Computed values

According to HSE06 hybrid DFT, Zr_Al-Vac_Al in wurtzite AlN (P6_3mc, #186) (charge 0, spin 1, about Cs symmetry, nucleus: Al with 4 N at 1.87 to 1.89 Å, 1.87 Å from the atom with the most spin, mean of 2 alike, the higher in isotropic coupling's size of 2 such) (remark: the isotropic part lacks core polarization) has a smallest-magnitude principal value of the ²⁷Al hyperfine tensor of -13.7 MHz, an intermediate-magnitude principal value of the ²⁷Al hyperfine tensor of -15.3 MHz and a largest-magnitude principal value of the ²⁷Al hyperfine tensor of -15.6 MHz. At the transition-state theory with Eckart tunneling on ωB97M-V//ωB97X-D3(BJ) level, SiH2I2 + Si2Cl6 → SiH2ISiCl3 + SiCl3I (silylation, gas phase) (remark: not checked against measurements; a lower saddle may exist) shows a log10 per-collision reaction probability (HPL, 100 °C) of -45.9, a log10 per-collision reaction probability (HPL, 200 °C) of -37.5, a log10 per-collision reaction probability (HPL, 300 °C) of -31.9 and a log10 per-collision reaction probability (HPL, 400 °C) of -28.1. At the transition-state theory on HSE06-D3(BJ)//r²SCAN+rVV10 level, the etch step (*O)2SiCl2 + Cl2(g) → (*O)SiCl3 + *OCl (Cl2 breaking the Si-O back bond; once the site has reacted with 1 HCl) on (101)-oriented α-cristobalite SiO2 with 4.9 single surface silanol groups per square nanometer (in-plane cell area of 1.63 nm²) (remark: r2SCAN+rVV10 missed its lab check on barriers; a lower path may exist) shows a log10 of the rate of passage through the TS in s⁻¹ per free site from the gas-phase reactant at 1 Torr and 25 °C of -44.7, a log10 of the rate of passage through the TS in s⁻¹ per free site from the gas-phase reactant at 1 Torr and 250 °C of -24.8, a log10 of the rate of passage through the TS in s⁻¹ per free site from the gas-phase reactant at 1 Torr and 600 °C of -14.0, a base-10 logarithm of the first-order rate constant in s⁻¹ for reaction of the adsorbed reactant at 25 °C of -40.0, a base-10 logarithm of the first-order rate constant in s⁻¹ for reaction of the adsorbed reactant at 250 °C of -17.9 and a base-10 logarithm of the first-order rate constant in s⁻¹ for reaction of the adsorbed reactant at 600 °C of -6.2. At the transition-state theory on r²SCAN+rVV10 level, the ligand transfer F* + SiCl3(CH3) → Cl* + SiFCl2(CH3), which hands Cl to a top Mg atom (originally bonded to 5 F) on MgF2(110) (1.58 nm² cell) (remark: this method missed its lab check on barriers) shows a lg(r/s⁻¹) per free surface site at 150 °C, starting from the gas at a pressure of 1 Torr of 0.7, a lg(r/s⁻¹) per free surface site at 250 °C, starting from the gas at a pressure of 1 Torr of 0.7, a lg(r/s⁻¹) per free surface site at 350 °C, starting from the gas at a pressure of 1 Torr of 0.7, a log10 of the first-order rate constant in s⁻¹ for reaction of the adsorbed reactant at 150 °C of 1.9, a log10 of the first-order rate constant in s⁻¹ for reaction of the adsorbed reactant at 250 °C of 3.8 and a log10 of the first-order rate constant in s⁻¹ for reaction of the adsorbed reactant at 350 °C of 5.1. At the HSE06 on r²SCAN geometries level, a Zn atom (bonded to 4 O; 3.29 Å from the defect) at interstitial H (charge -1; as a hydroxyl; nearest metals Zn at 2.4 Å, Ga at 2.5 Å, Ga at 2.5 Å, Ga at 2.6 Å and Zn at 3.3 Å) in amorphous In-Ga-Zn-O (In:Ga:Zn = 2:1:3) (remark: such values missed their lab check; a learned potential made the glass; metals trap two of the electrons, and in HSE06 such forms are almost never as stable as charge +1; includes a lasting rearrangement of the glass) shows a QCC C_Q for Zn-67 of 21.9 MHz. According to r2SCAN meta-GGA, an O atom (bonded to 2 In and 1 Ga; 3.44 Å from the defect) at interstitial H (charge -1; as H on metal; nearest metals Zn at 1.6 Å, Ga at 1.8 Å, In at 2.8 Å, In at 3.1 Å and In at 3.3 Å) in amorphous In-Ga-Zn-O (In:Ga:Zn = 2:1:2) (remark: not checked against measurements; a learned potential made the glass; usually not the lowest form at this charge; without the cell's charged background, about 0.2 eV higher per unit of positive charge; with the core hole its sign may differ) has an initial-state O 1s core-level shift (CLS) from the mean O binding energy in the defect-free film of 0.45 eV and an O 1s binding energy shift without final-state effects, relative to the same atom in the absence of the defect of 0.04 eV. According to PBEsol (partly with r²SCAN force constants) + T-matrix and Boltzmann transport, Ni_i in monoclinic ZrO2 (P2_1/c, #14) (net charge +2 per defect, number density 1 x 10^20/cm^3, scattering by free charge carriers excluded) (remark: the same calculation in r2SCAN missed its lab check on dopants that give free carriers; the defect's scattering is probably a little low; the host's anharmonic force constants fit less well than usual) has a mode-averaged phonon-defect scattering rate at 1.5 THz with only the interatomic force constants (IFCs) perturbed of 2.9 ns⁻¹, a mode-averaged phonon-defect scattering rate at 2 THz with only the interatomic force constants (IFCs) perturbed of 6.6 ns⁻¹, a mode-averaged phonon-defect scattering rate at 3 THz with only the interatomic force constants (IFCs) perturbed of 25 ns⁻¹, a mode-averaged phonon-defect scattering rate at 4 THz with only the interatomic force constants (IFCs) perturbed of 78 ns⁻¹, a mode-averaged phonon-defect scattering rate at 6 THz with only the interatomic force constants (IFCs) perturbed of 110 ns⁻¹ and a mode-averaged phonon-defect scattering rate at 8 THz with only the interatomic force constants (IFCs) perturbed of 150 ns⁻¹. According to BEEF-vdW on rescaled rev-vdW-DF2 geometries, Sb substituting for one Si atom in the top layer of Si/Ti-terminated Ti5Si3(0001) (remark: the same calculation in rev-vdW-DF2 missed its lab check on pure metals) has a reaction energy of Sb-for-Si substitution by SbH3 gas, with 3/2 H2(g) and solid Si as by-products of -1.87 eV and a segregation energy E_seg with respect to the same type of site at a depth of 5.1 Å (negative if this site is favoured) of -1.67 eV.